DFT results

At the r2SCAN+rVV10 level, SnNb2O7 in Pnma shows a magnetic moment per atom of 0.00 μB per atom.
At the r²SCAN level, LiBC2O6 in I-42d shows a magnetic moment per atom of 0.00 μB per atom.